DFT results

According to MN12-SX, 2H-WTe2 (-1.5% uniaxial strain parallel to [11-20]) (remark: doubtful) has a strong-absorption onset (α = 10 μm⁻¹) of 1.706 eV.